Simulation summary

crystal & space group & theory & remark & result \\
\hline
barium calcium tin selenide (Ba$_{2}$CaSnSe$_{4}$) & P2/m & GAM & doubtful & m$_{h}$* (harmonic average over directions) 0.603 m_0 \\
Ca$_{2}$Ba$_{2}$As$_{2}$O & I4/mmm & SOGGA & - & m$_{h}$* (harmonic average over directions) 0.179 m_0 \\
ScInB$_{2}$N$_{4}$ & I$\bar{4}$2m & r2SCAN+D3(BJ) & doubtful & m$_{h}$* (harmonic average over directions) 1.699 m_0 \\
CuSrLiCl$_{5}$F & P1 & r²SCAN & doubtful & m$_{h}$* (harmonic average over directions) 1.559 m_0 \\
ZnAgAsO$_{4}$ & I$\bar{4}$ & r²SCAN & doubtful & m$_{h}$* (harmonic average over directions) 2.166 m_0 \\
BaCaSn3O8 & Cm & r2SCAN+rVV10 & - & m$_{h}$* (harmonic average over directions) 2.561 m_0 \\
intermetallic SrCaSn & F$\bar{4}$3m & OFR2 & doubtful & m$_{h}$* (harmonic average over directions) 0.557 m_0 \\
B$_{6}$P$_{2}$AsSb$_{3}$ & P3m1 & TASK & - & m$_{h}$* (harmonic average over directions) 0.225 m_0 \\
CdBaH$_{2}$O$_{2}$At$_{2}$ & Cm & r2SCAN+rVV10 & - & m$_{h}$* (harmonic average over directions) 1.163 m_0 \\
YSeF & P6$_{3}$mc & GGA-PBEsol & - & m$_{h}$* (harmonic average over directions) 1.679 m_0; arithmetic mean of the Voigt and Reuss shear moduli 28.36 GPa; Young's modulus (Voigt–Reuss–Hill average) 75.59 GPa; elastic constant C$_{11}$ 120.9 GPa; elastic constant C$_{12}$ 52.88 GPa \\
SnLi$_{2}$GeS$_{4}$ & I$\bar{4}$2m & OFR2 & - & m$_{h}$* (harmonic average over directions) 1.044 m_0 \\
zirconium titanium fluoride (Zr$_{3}$TiF$_{8}$) & R3m & r2SCAN+D3(BJ) & - & m$_{h}$* (harmonic average over directions) 1.178 m_0; largest normal-mode wavenumber at the simulation cell's Brillouin-zone center 491.2 cm⁻¹; enthalpy of mixing ΔH$_{mix}$ from the R3m end members TiF$_{2}$ and ZrF$_{2}$ 14.30 meV/atom \\
ScNbO4 & C2/m & r²SCAN & doubtful & m$_{h}$* (harmonic average over directions) 5.705 m_0 \\
TlNa$_{2}$KBr$_{3}$Cl & Pm & TASK & - & m$_{h}$* (harmonic average over directions) 1.756 m_0 \\
Sc2In3AlN6 & C2/m & LDA & - & m$_{h}$* (harmonic average over directions) 0.464 m_0 \\
HgNa$_{2}$Br$_{3}$Cl & Cm & GGA-PBEsol & doubtful & m$_{h}$* (harmonic average over directions) 1.110 m_0 \\
NbOClBr$_{2}$ & C2 & r2SCAN+D3(BJ)-ATM & - & m$_{h}$* (harmonic average over directions) 1.994 m_0 \\
ZrGeC$_{2}$ & P3m1 & GLLB-SC & - & m$_{h}$* (harmonic average over directions) 1.314 m_0 \\
potassium barium tin iodide (K$_{2}$BaSnI$_{6}$) & R3 & r²SCAN & doubtful & m$_{h}$* (harmonic average over directions) 1.612 m_0 \\
Ba2H2BrCl3 & Pm & N12 & doubtful & m$_{h}$* (harmonic average over directions) 1.646 m_0 \\
Fr2MgH4 & I4/mmm & GGA-PBEsol & - & m$_{h}$* (harmonic average over directions) 0.820 m_0; arithmetic mean of the Voigt and Reuss shear moduli 13.48 GPa; Young's modulus (Voigt–Reuss–Hill average) 32.04 GPa; elastic constant C$_{11}$ 37.87 GPa; elastic constant C$_{12}$ 11.91 GPa \\
Sn$_{4}$Sr$_{2}$Te$_{5}$S & C2/m & AM05 & - & m$_{h}$* (harmonic average over directions) 0.102 m_0 \\
Al$_{4}$SiO$_{8}$ & C2/m & N12 & doubtful & m$_{h}$* (harmonic average over directions) 5.596 m_0 \\
Cd3NCl2I & Pm & LDA & doubtful & m$_{h}$* (harmonic average over directions) 0.379 m_0 \\